First-principles data

[r²SCAN + SOC] iridium(III) sulfate (space group No. 148): spin splitting of the valence band = 0.00 meV, VB spin-splitting coefficient α = 0.00 eV Å, conduction band spin-splitting energy = 0.00 meV, spin-splitting coefficient αCB = 0.00 eV Å
[r²SCAN + SOC] copper indium selenide (space group No. 121): spin splitting of the valence band = 18 meV, conduction band spin-splitting energy = 0.00 meV, spin-splitting coefficient αCB = 0.10 eV Å